GGA-PBEsol run on Cl at the Σ9 (221)[1-10] symmetric tilt grain boundary in bcc W, one solute atom per 0.90 nm² (remark: the same calculation in r2SCAN missed its lab check) finished: min E_seg vs. substitutional solute in bulk W (E_seg < 0: segregation favored) = -3.09 eV
HSE06 run on cassiterite (SnO2), vanadium incorporated on the Sn sublattice, in its lowest form at each charge (remark: the supercell may bias an open shell's anisotropy; not checked against measurements) finished: dE_f/dε_∥ ((001) biaxial strain, tension positive, charge state -1, E_F = E_VBM) = 35 meV/%, ∂E_form/∂ε for [100] uniaxial loading with free lateral relaxation, tensile strain positive, charge -1, Fermi energy at the VBM = 7 meV/%
r2SCAN molecular dynamics run on BN [F-43m], N primary knock-on atom (PKA), bonded to 4 B, 184-atom cell at 0 K, kicked along [0.32 -0.48 1], 26° from pointing at a bonded neighbour, on a line that passes 0.6 Å from the N atom 4.4 Å ahead finished: maximum PKA displacement at a recoil energy of 11.9 eV = 0.73 angstrom, maximum PKA displacement at a recoil energy of 17.2 eV = 0.91 angstrom, maximum PKA displacement at a recoil energy of 24.8 eV = 1.20 angstrom, maximum PKA displacement at a recoil energy of 29.7 eV = 1.45 angstrom, maximum PKA displacement at a recoil energy of 35.7 eV = 2.16 angstrom, maximum PKA displacement at a recoil energy of 42.8 eV = 2.36 angstrom
r²SCAN run on V_Ge near the SiO2/Si0.25Ge0.75(001) interface (Si0.25Ge0.75 strain-relaxed), 9.0 Å into the Si0.25Ge0.75 from interface 2, at a site bonded to 3 Ge + 1 Si (remark: one site in one model; a nearby site is lower; a lower state of another sort isn't counted; not converged with the cell's size; the same calculation in HSE06 missed its lab check) finished: (-1/-2) charge transition level above the VBM of Si0.25Ge0.75 = 0.18 eV
r2SCAN + one-dimensional multiphonon theory with HSE06 coupling run on HfZrO4 [Pc], C on O's site next to interstitial H, on the O site with 1 Hf + 2 Zr neighbours at a mean 2.11 Å, net spin 0 μB at charge +1 and 1 μB at charge 0 (remark: a lower electronic state was found; one charge is never the lowest (negative U); the carrier changes its orbital on the way; one vibration describes it poorly; from an extrapolated curve; near or past the s-wave limit, so it only shows fast capture; such values missed their lab check badly, and real capture can be far faster) finished: direct NMP electron capture cross section, 300 K, charge state +1 = 1.1e-14 cm²
RPBE//rev-vdW-DF2 run on CCCHO(ads) on Ir(100) (remark: the same calculation in rev-vdW-DF2 missed its lab check) finished: E_f [CH4(g)/H2O(g)/H2(g) reference] = 5.05 eV
ωB97X-D3(BJ) run on transition state for the gas-phase ligand-exchange reaction WOF4 + BCl3 → WOClF3 + BCl2F, singlet path, step 2 of 2 finished: absolute frequency of the imaginary mode = 110 cm⁻¹, Σq_Hirshfeld (atoms of reactant 1) = 0.07 e
PBEsol on r2SCAN+rVV10 geometries run on shorted FeCAP made of (001)-oriented Pca21 ZrO2 and Mo(110) electrodes, 8 cation planes thick, bcc Mo strained to fit the film, abrupt single-domain model, polarization counted from cubic fluorite, with 1 O added for each outermost cation at its top interface (remark: not checked against measurements; such voltages were far off in lab checks, mostly with the wrong sign) finished: built-in bias from the top-minus-bottom electron barrier difference at zero electric displacement = 0.14 V
PBE0-D3(BJ) on r2SCAN+rVV10 geometries run on hydrogenated amorphous SiCN with 21 atomic percent hydrogen (simulated as Si46N32C26H28), reaction Si-C + HCl → Si-Cl + H-C of one molecule with one Si-C bond, at one 1.96 Å bond picked for a low transition state and as typical, with the attacked Si bonded to 2 N and 2 C, and the leaving C to 1 H and 3 Si at angles of 106°, 114° and 120° to the bond (remark: the same calculation in r2SCAN+rVV10 missed its lab check on reaction energies; the glass is a bond-switching model; this glass's gap and easiest reactions may be those of defects) finished: energy of reaction from the separated gas molecule and glass, negative when energetically favored = -1.50 eV
r2SCAN+rVV10 run on 7-cation-layer free-standing (0001) slab of hexagonal wurtzite GaN (P63mc), 2×2 cell, with 3 × (OH⁻ added on the positive face and H⁺ added on the negative face), doped with 1 Sc for Ga per 35 Å² cell, dopants in the middle layers (remark: not checked against measurements; sensitive to the arrangement of H; the k-mesh can miss a band edge) finished: IE (positive polar face) = 5.14 eV, E_vac − E_VBM at the negative polar surface = 4.20 eV, electron affinity of the positive polar surface = 2.89 eV, electron affinity of the negative polar surface = 1.95 eV, theoretical bandgap energy (counting any surface states) = 2.2 eV
r²SCAN run on amorphous oxide with a metal composition of In:Ga:Zn = 2:1:3, O atom (bonded to 1 Ga and 3 Zn; 3.18 Å from the defect) at an O vacancy (charge +2; the missing O was bonded to 3 In and 1 Zn; nearest metals In at 2.3 Å, In at 2.3 Å, In at 2.4 Å, Zn at 2.8 Å and Zn at 3.3 Å) (remark: not checked against measurements; a learned potential made the glass; without the cell's charged background, about 0.2 eV higher per unit of positive charge; with the core hole its sign may differ) finished: ΔE_B(O 1s, initial state) with respect to the pristine-film O average = 0.23 eV, ΔE_B(O 1s, initial state) with respect to the same site in the defect-free cell = -0.13 eV
r²SCAN run on CoAl(111) slab [Pm-3m], 16.3 Å slab, with a stepped cut in a cell of 3.99 × 6.91 Å, for the outermost Co atom finished: net Bader charge = -1.32 e, closest Co-Al contact = 2.262 angstrom
r2SCAN ΔSCF run on amorphous gallium zinc oxide with an atomic Ga:Zn ratio of 2:1, O atom (neighbours Ga at 1.87 Å (which has 4 O), Ga at 1.87 Å (4 O), Zn at 1.92 Å (4 O); 3.9 Å from the defect) at an O vacancy (charge 0; the missing O was bonded to 3 Ga; nearest metals Ga at 1.4 Å, Ga at 2.2 Å, Ga at 2.8 Å, Zn at 3.3 Å and Ga at 3.3 Å) (remark: not checked against measurements; a learned potential made the glass) finished: O 1s core-level binding energy shift relative to the O average in the defect-free film = 0.68 eV
transition-state theory on RPBE run on Ti monomer at a close-packed step on Ni(100) (remark: the same calculation in r2SCAN+rVV10 missed its lab check on barriers) finished: Γ_hop per path on the terrace at 25 °C = 53 s⁻¹, Γ_hop per path on the terrace at 100 °C = 7700 s⁻¹, Γ_hop per path on the terrace at 250 °C = 2.2e+06 s⁻¹, Γ_hop per path on the terrace at 400 °C = 5.2e+07 s⁻¹
r2SCAN with a full core hole run on amorphous gallium zinc oxide with an atomic Ga:Zn ratio of 1:5, O atom (neighbours Zn at 1.93 Å (which has 4 O), Zn at 1.97 Å (4 O), Zn at 1.99 Å (4 O), Zn at 2.02 Å (5 O)), defect-free, quenched sample 7, rearranged to a lower form, 1 eV broadening, energy scale calibrated to ZnO's measured peak (remark: not checked against measurements; a learned potential made the glass) finished: O K-edge absorption intensity at the top of peak 1 of 4 (as a cross section) = 0.92 Mb, oxygen K-edge photoabsorption cross section at peak 2 of 4 = 0.98 Mb, O K-edge absorption cross section at the 3rd of 4 peaks = 0.44 Mb, σ_abs at the 4th of 4 O K-edge maxima = 0.41 Mb
HISS run on 4H-SiC, Sc incorporated on the Si sublattice complexed with a Si-site vacancy, on the hexagonal site of Si and the quasi-cubic site of Si, net spin 2 μB at charge -1 and 3 μB at charge -2, in a metastable form at charge -1 (remark: the same atoms are lower as another defect; may be a broken-symmetry spin state; the spin is unsure; the pair isn't bound at some charges) finished: total mass-weighted distortion ΔQ (-1/-2) = 0.62 amu^½ Å, max. atomic displacement, -1/-2 = 0.05 angstrom
r2SCAN+rVV10 run on clean AlN(10-10), reaction B(C2H5)3(g) → B(C2H5)2* + C2H5* (dissociative adsorption; B(C2H5)2 goes to the N atom and C2H5 to the Al atom) at two top atoms that face each other across a trough (bare Al and bare N), 1.23 nm² cell (remark: this method missed its lab check on barriers) finished: intrinsic activation energy (adsorbed state to transition state) = 0.30 eV, transition state energy E_TS referenced to the non-interacting reactants = -1.67 eV, E_a,rev = 0.26 eV, overall energy barrier (largest rise from any state to a subsequent one) = 0.30 eV
r²SCAN run on α-quartz SiO2, Zr incorporated on the Si sublattice complexed with a K interstitial defect, charge +1 finished: O Bader charge (one atom, 4.0 Å from the defect center) = -1.62 e, O Bader charge (one atom, 4.1 Å from the defect center) = -1.62 e, Si Bader charge (one atom, 4.1 Å from the defect center) = 3.23 e, Si Bader charge (one atom, 4.2 Å from the defect center) = 3.22 e
GGA-PBEsol run on 2H-MoS2, Ti incorporated on the Mo sublattice complexed with a H interstitial defect, 2H polytype, at the measured lattice, charge -1, Cs symmetry (remark: the structure may be metastable in r2SCAN) finished: length of the defect's H-S bond = 1.378 angstrom
r2SCAN with HSE06 band edges run on zinc-blende AlP, Te incorporated on the P sublattice, with the pure elements as reservoirs (remark: not checked against measurements) finished: formation energy with the Fermi level at midgap = 0.60 eV, stable charge state q at midgap E_F = 1 e
PBEsol on r2SCAN geometries run on RuTi [Pm-3m], vacancy-assisted Os migration, on Ru's site, paired with a vacancy of Ru, rich limits set by the pure elements or spontaneous vacancies, ignoring other compounds (remark: the same calculation in r2SCAN missed its lab check; diffusion in real samples may be far faster) finished: activation energy of diffusion with equilibrium vacancies, Ru-rich = 7.73 eV, activation energy of diffusion with equilibrium vacancies, Ti-rich = 6.22 eV
r²SCAN run on CuPd [Pm-3m], in tension along [111], other stresses relaxed (remark: this method missed its lab check; in r2SCAN an instability sets in before the peak) finished: ideal tensile strength (first maximum of the true stress) = 16.8 GPa, ratio of theoretical strength to Young's modulus (σ_th/E) = 0.070
r2SCAN ΔSCF on HSE06 geometries run on SiO2 on GaN(1-100), O atom (bonded to 3 Si at 1.78 to 1.82 Å; 4.5 Å from the defect's centre; 5.6 Å into the amorphous SiO2 from the interface) at an O vacancy (charge +2; 4.3 Å into the amorphous SiO2 from the interface) in a stack (remark: atoms' shifts narrowly missed their lab check; one small model of the interface; not converged with the cell's size) finished: O 1s binding energy shift with respect to the same atom without the defect = 2.95 eV
r2SCAN ΔSCF on r2SCAN+rVV10 geometries run on bare monoclinic HfO2(-111), C atom (in C2H6N; bonded to 3 H and N; one of 2 alike) of the adsorbed product of the step Sn(NMe2)4 → Sn(NMe2)3* + NMe2*, coverage 0.76 per nm² (remark: its lab check passed, but had no case like this; the product may have lower forms) finished: C 1s BE (vs. E_vac of the adsorbate-free surface, one-point calibration to experiment) = 289.97 eV